MgPbSSe [R3m, #160], (11-20) slab, 8.1 Å film; DFT (PBE); calculated Eg: 1.93 eV